Simulation summary

formula  symmetry  case  functional  remark  defect formation energy [eV]
monoclinic V$_{11}$Fe  C2/m  neutral vanadium vacancy defect (Va$_{V}$) (site 2 of 5), supercell of 24 atoms, under iron-rich conditions  PET-OMat-S (machine-learned potential)  -  2.6
orthorhombic Pt$_{4}$NiCu$_{11}$  Fmmm  neutral Cu vacancy defect (VCu) (site 3 of 5), vs. pure elements, 32 atoms/cell  DFT (PBEsol)  -  1.4
Al2TeSe4  I4/m  neutral Se-on-Te antisite, 28-atom cell, from the pure elements  SCAN  doubtful: it includes the strain energy of another functional's geometry  0.4
triclinic BaCuBiTe$_{3}$  P$\bar{1}$  neutral Bi vacancy defect (VBi), vs. pure elements, 36 atoms/cell  AM05  doubtful: it includes the strain energy of another functional's geometry  2.3
orthorhombic Hf$_{2}$TiNi$_{4}$Ge$_{4}$  Immm  neutral Ti-on-Ni antisite defect (TiNi), vs. pure elements, 33 atoms/cell  DFT (PBEsol)  -  1.6
orthorhombic TiNiSi  Pnma  neutral Si vacancy, 24-atom cell, from the pure elements  DFT (PBEsol)  -  3.9
rhombohedral Sc$_{4}$AgZnGa$_{2}$  R$\bar{3}$m  neutral Ga vacancy defect (VGa), vs. pure elements, 32 atoms/cell  hybrid DFT (HSE06)  doubtful: it includes the strain energy of another functional's geometry  2.5
monoclinic Rb$_{2}$KYF$_{6}$  -  neutral Xe in an interstitial position (Xe$_{i}$), vs. pure elements, 40 atoms/cell  DFT (PBEsol)  -  1.6